Within HSE06 hybrid DFT, the (100) surface of Ni4Al in Imma (7.6 Å film) is found to have a calculated energy gap of 0.00 eV.